DFT results

harmonic transition-state theory on optB88-vdW//rev-vdW-DF2 run on the reaction AlClI* → AlI* + Cl* on Al/Co-terminated CoAl(110) (remark: the same calculation in rev-vdW-DF2 missed its lab check on barriers; the barrier may be far too high, as the path may not begin at the reactant's lowest pose) finished: log10 of the backward rate constant in site⁻¹ s⁻¹ at 300 °C and unit coverages = 8.7
PBE0-D3(BJ) on r2SCAN+rVV10 geometries run on F-doped silicon oxide (SiOF) with 7 at.% F (amorphous Si36F8O68 model), one HF molecule, at one cell's lowest site, centred 2.76 Å from the nearest atom of the undisturbed glass, closest contact H to O 1.72 Å (remark: not checked against measurements; the glass is a bond-switching model) finished: E_sol (vs. free gas, < 0 if bound) = -0.40 eV
r2SCAN+rVV10//rev-vdW-DF2 run on cyclopentadiene (C5H6) on the mixed N/Ti termination of TiN(100) (remark: the same calculation in rev-vdW-DF2 missed its lab check on binding energies) finished: harmonic free energy of adsorption at 10 Pa and 200 °C = 0.39 eV, harmonic free energy of adsorption at 10 Pa and 300 °C = 0.63 eV, harmonic free energy of adsorption at 10 Pa and 400 °C = 0.87 eV
r2SCAN meta-GGA run on amorphous phase of In-Ga-Zn-O with 3:1:1 cation stoichiometry, O atom (bonded to 4 In; 2.81 Å from the defect) at interstitial H (charge -1; as H on metal; nearest metals In at 1.8 Å, In at 2.2 Å, Ga at 2.9 Å, In at 3.0 Å and Zn at 3.7 Å) (remark: not checked against measurements; a learned potential made the glass; usually not the lowest form at this charge; includes a lasting rearrangement of the glass; without the cell's charged background, about 0.2 eV higher per unit of positive charge; with the core hole its sign may differ) finished: O 1s binding energy shift in the initial-state approximation, relative to the O mean in the pristine film = -0.16 eV, initial-state contribution to the O 1s binding energy shift, referenced to the same atom with no defect present = -0.14 eV
PBEsol ΔSCF on r2SCAN+rVV10 geometries run on pristine p(2×2)-reconstructed Ge(100) with buckled dimers, F atom (bonded to Ge of the surface) of reacted NF3 (split into F2N (on Ge) and F (on Ge)), coverage 0.78 per nm² (remark: not checked against measurements; other products may be lower) finished: F 1s core-electron binding energy shift (ΔCEBE) relative to F bound to N in an isolated NF3 molecule = -5.90 eV
ωB97M-V//ωB97X-D3(BJ) run on gas-phase dissociation WCp(CO)2(NO) → W(CO)2(NO) + Cp (remark: not checked against measurements) finished: ΔE_diss(0 K) = 5.85 eV
r2SCAN+rVV10//rev-vdW-DF2 run on elementary step SiHOH* + * → OH* + SiH* on Ru(0001) (remark: not checked against measurements; a bond is so stretched that an adsorbate may be little more than its pieces) finished: reaction energy with each species adsorbed separately = 0.90 eV
r2SCAN+rVV10 run on Ta(NMe2)5 adsorbed on bare amorphous InGaZnO4, coverage 0.86 per nm², intact (remark: partly dissociated, with a bond stretched by over 18%; one small patch, and a learned potential made the glass; at best metastable, as a reacted form is lower in r2SCAN+rVV10; a bond of the surface opens) finished: surface distortion energy = 3.54 eV, adsorbate deformation energy = 4.44 eV, adsorbate-slab interaction energy, excluding deformation energies = -11.55 eV, ΔEc,nl on adsorption (nonlocal dispersion term) = -0.99 eV
r2SCAN+rVV10 run on HfO2 in space group Pca2₁ (No. 29), (001) film at -2% biaxial strain, single domain, axis 1 the long one and 3 along the polarization as counted from fluorite (remark: not checked against measurements) finished: elastic modulus C44 = 104 GPa, elastic modulus C55 = 113 GPa, elastic modulus C66 = 162 GPa
B2GP-PLYP-D3(BJ)//ωB97X-D3(BJ) run on gas-phase electron-impact dissociative ionization e + SnH(NH2)3 → Sn(NH2)3⁺ + H + 2e (remark: not checked against measurements; a structure keeps a stray imaginary mode) finished: thermochemical reaction threshold ΔE(0 K) = 9.46 eV
r2SCAN+rVV10 run on a free-standing (101) film of 8 cation layers cut from tetragonal (P42/nmc) Hf0.5Zr0.5O2, indexed on a 3.6 × 3.6 × 5.2 Å cell, Hf and Zr in alternate planes, in-plane lattice relaxed, with areas as cut, bare (remark: not checked against measurements) finished: ECoN in cation layer 7 (numbered from the side with the higher vacuum level) = 7.2, ECoN in cation layer 8 (numbered from the side with the higher vacuum level) = 6.5
r2SCAN+rVV10 run on gadolinium-doped Hf0.5Zr0.5O2, antipolar orthorhombic phase (Pbca), 18.8% of cation sites doped, 4.69% of oxygen sites vacant as compensation, stress-free, one quasi-random Hf13Zr13Gd6O61 cell (remark: the antipolar phase is strongly distorted; a more distorted form of the stress-free antipolar phase is lower) finished: effective coordination number around O = 3.4, mean bond length at O sites = 2.156 angstrom
r2SCAN-D4//PBE0-D3(BJ) run on gas-phase reaction AlH(CH3)2 → Al(CH2)(CH3) + H2 (remark: the same calculation in ωB97M-V missed its lab check on main-group barriers) finished: one-step enthalpy of activation, 298 K = 270.6 kJ mol⁻¹
optB88-vdW//rev-vdW-DF2 run on Al(CH3CH(CH2)CH3)Br2(ad) → AlBr2(ad) + CH3CH(CH2)CH3(ad) on γ-TiAl(110) (Al termination) (remark: this method puts whole depositions too far uphill) finished: reaction energy with each species adsorbed separately = 0.29 eV
rev-vdW-DF2 run on low-cristobalite SiO2(101) (single-silanol coverage: 4.9 nm⁻²), band of the antisymmetric C-H stretch of CH3 bonded to N (the 3rd highest in wavenumber of 3 such; 2 modes per cell) at the reacting site after the step O-H* + Mo(NtBu)2(NMe2)2 → O-Mo(NtBu)2(NMe2)* + HNMe2, 1.6 nm² cell (remark: such values missed their lab check in r2SCAN+rVV10; the product may have lower forms) finished: intensity-weighted band center in the harmonic approximation = 2938 1/cm
RPBE on r2SCAN geometries run on MoN (molybdenum mononitride) (Pnma, orthorhombic), Ru atom occupying a Mo lattice site (RuMo), rich limits set by the pure elements or spontaneous vacancies, ignoring other compounds (remark: not checked against measurements; the perfect host can distort, which makes this less sure) finished: heat of solution of bulk ruthenium at the Mo-rich limit = 1.80 eV, heat of solution of bulk ruthenium at the N-rich limit = 1.36 eV
DFT (PBEsol) run on wurtzite GaN alloyed with Y at 33.3% of the cation sites, (0001) film at +3% biaxial strain, one quasi-random Ga32Y16N48 cell, single domain (remark: not checked against measurements) finished: piezoelectric tensor element e33 = 2.33 C/m², piezoelectric tensor element e31 = -0.46 C/m², piezoelectric tensor element e15 = -0.16 C/m², piezoelectric stress constant e31,f of a clamped thin film = -1.73 C/m²
HSE06 (relaxed in HSE06) run on an interstitial O2 molecule in amorphous In-Ga oxide (In:Ga = 3:1), at a site beside a void where it rests at charge 0 as a triplet O2 molecule, with O bonded to no metal, and O bonded to In at 2.49 Å (remark: a learned potential made the glass; not checked against measurements, and a related check on crystals missed; one site in one model) finished: effective correlation energy U_eff = 0.34 eV
harmonic transition-state theory on r2SCAN+rVV10//rev-vdW-DF2 run on the reaction CCCCC* → CCC* + C2* on Si-terminated PtSi(011) (axes b < a < c) (remark: the same calculation in rev-vdW-DF2 missed its lab check on barriers; a much lower path may exist) finished: log10 of the forward rate constant in s⁻¹ at 200 °C = -18.2, log10 of the forward rate constant in s⁻¹ at 300 °C = -12.8, log10 of the forward rate constant in s⁻¹ at 400 °C = -9.0
ωB97M-V without VV10//ωB97X-D3(BJ) run on gaseous Si(nBu)Cl2, name: butyldichlorosilicon finished: net dipole moment = 2.42 D
RPBE run on •Ga≡N3 defect near the Al2O3/Al0.25Ga0.75N(0001) interface, 0.9 Å into the Al0.25Ga0.75N from interface 1, the Ga face, (0001), of Al0.25Ga0.75N against Al2O3, total charge 0, reaction: Ga-H + H2O → Ga-OH + H2 (remark: one path at one site in one model; not checked against measurements) finished: E_rel of the initial state (ref. charge-neutral passivated site alone and free H2O) = 1.20 eV, ΔETS relative to a lone neutral passivated DB and H2O gas = 2.11 eV
PBE0-D3(BJ)//ωB97X-D3(BJ) run on gas-phase dissociative ionization e⁻ + IrCp(C2Me2)(CO) → Ir(C2Me2)(CO)⁺ + Cp + 2 e⁻, C2Me2: 2-butyne (remark: not checked against measurements) finished: thermochemical reaction threshold ΔE(0 K) = 10.73 eV
PBEsol on r2SCAN geometries run on Rh_Ti in a-Ti35Al15N50, mean over sites (remark: not checked against measurements; a learned potential made the glass; other atoms move most in some hops; some hops don't start from their lowest state; sites were chosen for an easy hop of the host's atom) finished: vacancy exchange barrier with a neighboring Ti vacancy = 0.28 eV
detailed balance with unit sticking on r2SCAN+rVV10//rev-vdW-DF2 run on Zn(Me-amd)(C2H5) adsorbed on Ir(111), Me-amd: N,N'-dimethylacetamidinate (remark: the same calculation in rev-vdW-DF2 missed its lab check on binding energies) finished: log10 k_des (s⁻¹) at 200 °C = -16.1, log10 k_des (s⁻¹) at 300 °C = -9.5, log10 k_des (s⁻¹) at 400 °C = -4.9
DFT-LDA run on polar o-Hf0.5Zr0.5O2 with 6.25% of the cations replaced by Y and 1.56% of the O sites left vacant as compensation, (111) film at -2% biaxial strain, one quasi-random Hf15Zr15Y2O63 cell, single domain, axis 1 the long one and 3 along the polarization as counted from fluorite (remark: not checked against measurements) finished: piezoelectric tensor element e33 = -2.03 C/m², piezoelectric tensor element e31 = -0.50 C/m², piezoelectric tensor element e32 = -1.64 C/m², piezoelectric tensor element e15 = 0.00 C/m², piezoelectric tensor element e24 = 0.82 C/m²
B3LYP-D4/C-PCM run on first intermediate (INT1) of the In(OH)2(H2O)-OIn(OH)2(H2O) + H2PO4⁻ reaction in water (In–O bond cleavage, cluster model of In2O3), 3 further explicit waters, etchant at 1 mol/L, a path on which the metal first binds the new group; at this point: with the bond whole and a new group other than water on the metal finished: distance between the central In and the leaving O = 2.194 angstrom
LAK on r2SCAN geometries run on amorphous phase of In-Ga-Zn-O with 1:4:1 cation stoichiometry, O atom (bonded to 2 Ga and 1 Zn at 1.83 to 2.01 Å), defect-free, quenched sample 2 (remark: such values missed their lab check; a learned potential made the glass; the sign means little, as η is near 1) finished: nuclear quadrupole coupling constant C_Q of ¹⁷O = -3.52 MHz
r2SCAN+rVV10 run on COS adsorbed at the fluorinated (0001) face of α-Al2O3, 15.3 bridging F per square nanometre, coverage 0.73 per nm², intact finished: surface distortion energy = 0.00 eV, adsorbate deformation energy = 0.00 eV, adsorbate-slab interaction energy, excluding deformation energies = -0.20 eV, ΔEc,nl on adsorption (nonlocal dispersion term) = -0.14 eV, change in zero-point energy upon adsorption = 0.01 eV, highest harmonic wavenumber of the adsorbate = 2110 1/cm
ωB97X-D3(BJ) run on gas-phase reaction MoOF4 + Si(NH2)4 → Mo(OSi(NH2)3)(NH2)F4, second reactant: a molecular model of an amino group; surface modeled: silicon nitride finished: internuclear distance R(Si-N) of the ruptured bond in the reaction product = 3.38 angstrom, product Mayer bond order for the broken silicon–nitrogen bond = 0.00, new Mo–N bond length in the product = 1.91 angstrom, Mayer bond order (MBO) of the newly formed Mo–N bond in the product = 1.37, new Si–O bond length in the product = 1.69 angstrom, Mayer bond order (MBO) of the newly formed Si–O bond in the product = 0.89
ωB97M-V without VV10//ωB97X-D3(BJ) run on gaseous Co(OAc)2, name: bis(acetato)cobalt (remark: not checked against measurements) finished: isotropic static electronic polarizability = 12.3 Å^3
r2SCAN meta-GGA run on a Ge dangling bond (backed by two Si and one Ge) near the interface of SiO2 on relaxed Si0.25Ge0.75(001), 1.4 Å into the Si0.25Ge0.75 from interface 1, total charge +1, reaction: Ge-H + H on an anion → bare Ge + H2 (remark: one path at one site in one model; the reactants have a lower arrangement; the same calculation in HSE06 missed its lab check) finished: relative IS energy (reference: neutral dangling bond alone + H2 gas + hole at Ev of Si0.25Ge0.75) = 0.72 eV
ωB97M-V/SMD//B3LYP-D4 with no outer waters run on [In(NH3)4(H2O)2]3+ in water, octahedral, singlet finished: E_HOMO = -11.716 eV, LUMO energy (may be a diffuse state) = -0.009 eV, implicit-solvent free energy of solvation = -1812.8 kJ mol⁻¹, dipole moment relative to the centre of mass = 0.10 D